First-principles data

compound  space group  system  functional  result
monoclinic Rb5Cl4I  #12  (100)-oriented surface, 6.8 Å thin film  vdW-DF2  E_vac − E_VBM 5.21 eV
cubic GdFe2  #227  neutral Gd vacancy (V_Gd), 24-atom host supercell  GGA-PBEsol  density of states within about 0.4 eV of the Fermi energy 1.195 states/eV per atom; near-EF spin polarization -30.00 %; total magnetic moment per cell 75.68 Bohr magnetons; maximum atom-resolved spin moment 6.775 Bohr magnetons